First-principles data

compound & case & theory & largest C-B-P angle [degrees] \\
\hline
gaseous BMe3(PMe3)⁺ & doublet, cation of: trimethyl(trimethylphosphine)boron & ωB97X-D3(BJ) & 114 \\